formula, system, method, remark, result
methylated amorphous SiO2 with 2.8 Si-CH3/nm² and 1.4 OH/nm² (model of SiOCH), "reaction FC6H4NH2 → C6H5FN* + H* (by N-H scission, opening one of the surface's Si-O bonds), A = 1.45 nm² per cell", optB88-vdW//r2SCAN+rVV10, not checked against measurements; one patch of a glass that a learned potential made; the slab may have a lower form, reaction energy from the separated reactants to the adsorbed products -0.54 eV
dissociation of adsorbed AlHF2 into adsorbed AlF2 and H on Mo(110), -, optB88-vdW//rev-vdW-DF2, this method puts whole depositions too far uphill; a bond is so stretched that an adsorbate may be little more than its pieces, reaction energy for separately adsorbed reactants and products 0.00 eV
bare ruthenium(0001), "reaction Ru(dmbd)(CO)3 → C9H9O3Ru* + H* (by C-H scission; Ru(dmbd)(CO)3 = tricarbonyl(2,3-dimethylbutadiene)ruthenium) at a full inhibitor layer of 3-hexyne (bound by hexyne → C6H9* + ½ H2; 3.2 per nm²), A = 1.57 nm² per cell", r2SCAN+rVV10, "not checked against measurements; a product has no bond to the surface, and might desorb; the inhibitors move aside, over an unknown barrier", reaction energy from the separated reactants to the adsorbed products 0.93 eV